Computed values

transition-state theory on optB88-vdW//r2SCAN+rVV10 (no better than guessing on published processes) predicts that the initial uptake of bis(cyclopentadienyl)ruthenium after the inhibitor aniline (100 Pa; a full layer wherever it stays) on bare (100) face of TiN vs. amorphous SiO2 with 4.1 OH per nm² (precursor partial pressure 10 Pa) (remark: r2SCAN+rVV10 missed its lab check on sticking probabilities; first steps on ideal surfaces, not a film's selectivity; one patch of a glass that a learned potential made; the slab has a lower form; this approach missed its lab check on selectivity; uptake on TiN(100) may be too low) has a log₁₀ of the uptake-rate ratio of TiN(100) to SiO2 at 150 °C of -26.0, a log₁₀ of the uptake-rate ratio of TiN(100) to SiO2 at 250 °C of -21.9 and a log₁₀ of the uptake-rate ratio of TiN(100) to SiO2 at 350 °C of -19.0.